Simulation summary

According to DFT (r2SCAN), Cu4(SO4)Te (P213, #198) has a volumetric mass density of 5.81 g/cc, a formation energy with respect to competing phases of 74 meV/atom and an atomisation energy per atom of 3.90 eV/atom.